- Zn2Hg2SSe2Te in Pmm2, #25: r2SCAN+D3(BJ)-ATM energy of mixing from Hg4SSe2Te and Zn4SSe2Te in the Pmm2 structure 19.29 meV/atom